Computed values

r²SCAN+rVV10 predicts that a random alloy of Ge0.938Pb0.062Se (Pnma) has an average nearest-neighbor distance d(Ge–Se) of 2.56 angstrom and an average nearest-neighbor distance d(Pb–Se) of 2.86 angstrom. r2SCAN gives a randomly substituted solid solution of CaSr3IrO6 (R-3c) an average nearest-neighbor distance d(Ca–O) of 2.54 angstrom and an average nearest-neighbor distance d(Sr–O) of 2.60 angstrom. r2SCAN gives a randomly substituted solid solution of VxNi1−xB (x = 0.233) (Cmcm) an average nearest-neighbor distance d(V–B) of 2.19 angstrom and an average nearest-neighbor distance d(Ni–B) of 2.17 angstrom. r2SCAN predicts that a randomly substituted solid solution of ZrC1−xNx (x = 0.5) (Fm-3m) has an average nearest-neighbor distance d(Zr–C) of 2.32 angstrom and an average nearest-neighbor distance d(Zr–N) of 2.33 angstrom. r2SCAN gives a randomly substituted solid solution of (GdxDy1−x)2O3 (x = 0.25) (Ia-3) an average nearest-neighbor distance d(Gd–O) of 2.32 angstrom and an average nearest-neighbor distance d(Dy–O) of 2.28 angstrom. r2SCAN predicts that a randomly substituted solid solution of Zr1−xMgx (x = 0.75) (P6_3/mmc) has an average first-neighbour Zr–Zr interatomic distance of 3.06 angstrom, an average nearest-neighbor distance d(Zr–Mg) of 3.20 angstrom and an average first-neighbour Mg–Mg interatomic distance of 3.17 angstrom. r2SCAN predicts that a randomly substituted solid solution of CuScxGa1−xO2 (x = 0.9) (R-3m) has an average nearest-neighbor distance d(Sc–O) of 2.11 angstrom and an average nearest-neighbor distance d(Ga–O) of 2.01 angstrom. r²SCAN+rVV10 predicts that a randomly substituted solid solution of Cu2Cd0.2Zn0.8GeTe4 (I-42m) has an average nearest-neighbor distance d(Cd–Te) of 2.81 angstrom and an average nearest-neighbor distance d(Zn–Te) of 2.66 angstrom. r2SCAN predicts that a randomly substituted solid solution of La3Ir0.5Ta0.5O7 (Cmcm) has an average nearest-neighbor distance d(Ir–O) of 1.98 angstrom and an average nearest-neighbor distance d(Ta–O) of 2.00 angstrom. r²SCAN+rVV10 gives a randomly substituted solid solution of AlxMn1−xSb (x = 0.633) (F-43m) an average nearest-neighbor distance d(Al–Sb) of 2.67 angstrom and an average nearest-neighbor distance d(Mn–Sb) of 2.68 angstrom. r2SCAN gives a randomly substituted solid solution of Pt1−xRhx (x = 0.25) (Fm-3m) an average first-neighbour Pt–Pt interatomic distance of 2.77 angstrom, an average nearest-neighbor distance d(Pt–Rh) of 2.75 angstrom and an average first-neighbour Rh–Rh interatomic distance of 2.73 angstrom. r²SCAN+rVV10 predicts that a random alloy of Sb2S0.312Se2.688 (Pnma) has an average nearest-neighbor distance d(Sb–S) of 2.59 angstrom and an average nearest-neighbor distance d(Sb–Se) of 2.70 angstrom. r2SCAN predicts that a randomly substituted solid solution of TaxNb1−xN (x = 0.733) (P-6m2) has an average nearest-neighbor distance d(Ta–N) of 2.22 angstrom and an average nearest-neighbor distance d(Nb–N) of 2.24 angstrom. r2SCAN predicts that a randomly substituted solid solution of AlxB1−xN (x = 0.867) (P6_3mc) has an average nearest-neighbor distance d(Al–N) of 1.88 angstrom and an average nearest-neighbor distance d(B–N) of 1.67 angstrom. r2SCAN gives a randomly substituted solid solution of LaxBi1−xVO4 (x = 0.375) (I4_1/amd) an average nearest-neighbor distance d(La–O) of 2.50 angstrom and an average nearest-neighbor distance d(Bi–O) of 2.46 angstrom. r2SCAN predicts that a random alloy of Ti0.75Fe2.25AlC (Pm-3m) has an average nearest-neighbor distance d(Ti–C) of 2.06 angstrom and an average nearest-neighbor distance d(Fe–C) of 1.93 angstrom.